Computed values

Q: What does DFT-r2SCAN give for Zr$_{3}$Co$_{2}$Ga$_{3}$ (space group Cmcm, no. 63)?
A: The average atomic basin volume of zirconium from Bader analysis is 15.0 Å³, the average atomic basin volume of cobalt from Bader analysis is 16.6 Å³ and the average atomic basin volume of gallium from Bader analysis is 18.5 Å³.

Q: What does r2SCAN+U give for Li$_{4}$CoAlO$_{6}$ (space group C2, no. 5)?
A: The electron effective mass is 8.80 m₀.